DFT results

| Crystal | Case | Theory | Remark | Result |
|---|---|---|---|---|
| polar o-phase (Pca21) Hf0.5Zr0.5O2 (111) layer between two grounded Rh (111) contacts | 6 cation planes thick, ordered alloy, fcc Rh strained to fit the film, abrupt single-domain model, polarization counted from cubic fluorite, polarized from bottom to top, with one O vacancy just above cation plane 4 from the bottom (by its place in the cubic fluorite), on a site that is threefold in the bulk, one per 45 Å², neutral cell | LDA on r²SCAN+rVV10 geometries | not checked against measurements; includes a local reversal of the film's polarization; the defect may be spread over several sites; includes a change in the film far from the defect; includes a slide or shear of the stack; includes the electrode's rearranging | energy of vacancy formation (uncorrected, O2 reservoir at 0 K) 4.88 eV |
| orthorhombic (Pca2_1) ZrO2(111) ferroelectric capacitor with Ru(0001) electrodes at zero bias | 6 cation planes thick, hcp Ru strained to fit the film, abrupt single-domain model, polarization counted from cubic fluorite, polarized from bottom to top, with one O vacancy just under cation plane 6 from the bottom (by its place in the cubic fluorite), on a site that is fourfold in the bulk, one per 46 Å², neutral cell | PBEsol on r²SCAN+rVV10 geometries | not checked against measurements; includes a slide or shear of the stack; includes the electrode's rearranging | energy of vacancy formation (uncorrected, O2 reservoir at 0 K) 5.12 eV |
| a shorted capacitor of polar (Pca21) Hf0.5Zr0.5O2 (111) between Pt(111) electrodes | 6 cation planes thick, ordered alloy, fcc Pt strained to fit the film, abrupt single-domain model, polarization counted from cubic fluorite, polarized from bottom to top, with one O vacancy just under cation plane 3 from the bottom (by its place in the cubic fluorite), on a site that is fourfold in the bulk, one per 45 Å², neutral cell | PBEsol on r²SCAN+rVV10 geometries | not checked against measurements; an electrode reconstructed; includes a local reversal of the film's polarization; includes a change in the film far from the defect; includes a slide or shear of the stack; includes the electrode's rearranging | energy of vacancy formation (uncorrected, O2 reservoir at 0 K) 3.62 eV |
| wurtzite-phase Al0.67Sc0.33N(0001) layer between two molybdenum (110) contacts held at the same potential | 8 cation planes thick, ordered alloy with zigzag chains of the rarer cation, bcc Mo strained to fit the film, abrupt single-domain model, polarized from bottom to top, with one N vacancy in the layer of cation plane 2 from the bottom, one per 83 Å², neutral cell | PBEsol on r²SCAN+rVV10 geometries | not checked against measurements | energy of vacancy formation (uncorrected, N2 reservoir at 0 K) 3.95 eV |
| wurtzite-phase AlN(0001) layer between two tungsten (110) contacts held at the same potential | 8 cation planes thick, bcc W strained to fit the film, abrupt single-domain model, polarized from bottom to top, with one N vacancy in the layer of cation plane 6 from the bottom, one per 42 Å², neutral cell | PBEsol with a finer k-mesh on r²SCAN+rVV10 geometries | not checked against measurements | energy of vacancy formation (uncorrected, N2 reservoir at 0 K) 5.09 eV |
| wurtzite-phase AlN(0001) layer between two aluminum (111) contacts held at the same potential | 8 cation planes thick, fcc Al strained to fit the film, abrupt single-domain model, polarized from bottom to top, with one N vacancy in the layer of cation plane 2 from the bottom, one per 58 Å², neutral cell | LDA on r²SCAN+rVV10 geometries | not checked against measurements; an electrode reconstructed | energy of vacancy formation (uncorrected, N2 reservoir at 0 K) 5.49 eV |
| polar o-phase (Pca21) Hf0.5Zr0.5O2 (111) layer between two grounded Ir (111) contacts | 6 cation planes thick, ordered alloy, fcc Ir strained to fit the film, abrupt single-domain model, polarization counted from cubic fluorite, polarized from bottom to top, with one O vacancy just above cation plane 4 from the bottom (by its place in the cubic fluorite), on a site that is fourfold in the bulk, one per 45 Å², neutral cell | LDA on r²SCAN+rVV10 geometries | not checked against measurements | energy of vacancy formation (uncorrected, O2 reservoir at 0 K) 6.35 eV |